Calculated properties

We ran DFT-LDA on Y2Ni2SiTe in R3m (-2% biaxial strain in the (0001) plane) and found that its strain normal to the (0001) plane is 2.387 %.

We ran DFT (PBE) on AlInO3 in R-3c (+2% biaxial strain in the (0001) plane) and found that its strain normal to the (0001) plane is -1.124 %.

We ran DFT (PBE) on ZrTiN2 in R-3m (-0.8% biaxial strain in the (0001) plane) and found that its strain normal to the (0001) plane is 0.646 %.

When TiSiC2 in P3m1 (biaxially strained by +2% in the (0001) plane) is calculated with DFT (PBE), the strain normal to the (0001) plane is -2.407 %.

When the zinc indium gallium oxide Zn4InGaO7 in P63/mmc (biaxially strained by +1.2% in the (0001) plane) is calculated with DFT (PBE), the strain normal to the (0001) plane is -1.018 %.

We ran DFT-LDA on Ge3N4 in P31c (biaxially strained by +3% in the (0001) plane) and found that its strain normal to the (0001) plane is -1.901 %.

We ran DFT (PBE) on Ge5SiN8 in R-3m (+1.5% biaxial strain in the (0001) plane) and found that its strain normal to the (0001) plane is -0.371 %.

When the lanthanum lutetium aluminum oxide LaLuAl2O6 in R3 (biaxially strained by +0.5% in the (0001) plane) is calculated with DFT (PBE), the strain normal to the (0001) plane is -0.257 %.

When MoSeTe in P-3m1 (biaxially strained by +1.2% in the (0001) plane) is calculated with rev-vdW-DF2, the strain normal to the (0001) plane is -0.594 %.

We ran r2SCAN meta-GGA on the titanium tantalum niobium nitride Ti2TaNbN4 in R3m (biaxially strained by +1.6% in the (0001) plane) and found that its strain normal to the (0001) plane is -1.566 %.

We ran DFT (PBEsol) on rhombohedral Sb (biaxially strained by -2.4% in the (0001) plane) and found that its strain normal to the (0001) plane is 2.789 %.

When Al4Hf3C6 in R-3m (-1.5% biaxial strain in the (0001) plane) is calculated with DFT (PBEsol), the strain normal to the (0001) plane is 0.666 %.

We ran r2SCAN meta-GGA on the hafnium zirconium vanadium nitride HfZrVN3 in P3m1 (biaxially strained by -0.8% in the (0001) plane) (remark: doubtful) and found that its strain normal to the (0001) plane is 0.747 %.

When InGaO3 in R-3 (-1% biaxial strain in the (0001) plane) is calculated with DFT (PBE), the strain normal to the (0001) plane is 0.833 %.

We ran DFT (PBEsol) on Sn5SSe4 in R-3m (biaxially strained by +1% in the (0001) plane) and found that its strain normal to the (0001) plane is -1.074 %.

When GeTiO4 in P312 (-0.5% biaxial strain in the (0001) plane) is calculated with r2SCAN meta-GGA, the strain normal to the (0001) plane is 0.119 %.

When 2H-WTe2 in P63/mmc (biaxially strained by +0.75% in the (0001) plane) is calculated with rev-vdW-DF2, the strain normal to the (0001) plane is -0.373 %.

When the strontium hafnium titanium oxide Sr3HfTi2O9 in P-3m1 (biaxially strained by -1.5% in the (0001) plane) is calculated with DFT (PBEsol), the strain normal to the (0001) plane is 1.169 %.

When the yttrium scandium indium nitride YSc2In3N6 in P3m1 (biaxially strained by -1% in the (0001) plane) is calculated with DFT (PBEsol), the strain normal to the (0001) plane is 0.571 %.

We ran DFT (PBEsol) on CdHgZnS3 in P3m1 (-3.6% biaxial strain in the (0001) plane) and found that its strain normal to the (0001) plane is 3.048 %.

We ran DFT (PBE) on the magnesium zinc sulfide MgZn4S5 in R3m (biaxially strained by +1% in the (0001) plane) and found that its strain normal to the (0001) plane is -0.606 %.

When TaNbS4 in P-6m2 (+2.4% biaxial strain in the (0001) plane) is calculated with rVV10, the strain normal to the (0001) plane is -1.298 %.

We ran DFT (PBEsol) on anti-CdI2-type W2C (biaxially strained by -1.6% in the (0001) plane) and found that its strain normal to the (0001) plane is 1.564 %.

We ran DFT (PBEsol) on the scandium aluminum oxide ScAlO3 in R3c (biaxially strained by -0.8% in the (0001) plane) and found that its strain normal to the (0001) plane is 0.640 %.

When Si6GeC5 in P31m (biaxially strained by +1% in the (0001) plane) is calculated with DFT (PBE), the strain normal to the (0001) plane is -0.204 %.

We ran r2SCAN meta-GGA on ZrLa4Si2O12 in R-3 (biaxially strained by -0.8% in the (0001) plane) and found that its strain normal to the (0001) plane is 0.621 %.

When Cu3Se2Te in P3m1 (biaxially strained by -1% in the (0001) plane) is calculated with DFT (PBEsol), the strain normal to the (0001) plane is 0.634 %.

When Hg2Cd2SeTe3 in R3m (biaxially strained by +0.75% in the (0001) plane) is calculated with r2SCAN meta-GGA, the strain normal to the (0001) plane is -0.620 %.

We ran DFT (PBE) on the yttrium scandium oxide YScO3 in P63/mmc (biaxially strained by +3% in the (0001) plane) and found that its strain normal to the (0001) plane is -2.901 %.

We ran DFT (PBEsol) on the magnesium titanium oxide MgTi4O8 in R-3m (biaxially strained by +1.5% in the (0001) plane) and found that its strain normal to the (0001) plane is -1.100 %.

We ran PBE+D3(BJ) on the niobium molybdenum sulfide NbMoS4 in P-6m2 (biaxially strained by +3% in the (0001) plane) and found that its strain normal to the (0001) plane is -0.685 %.

We ran DFT (PBEsol) on Zn3Hg3S5Se in P3m1 (biaxially strained by -2% in the (0001) plane) and found that its strain normal to the (0001) plane is 1.528 %.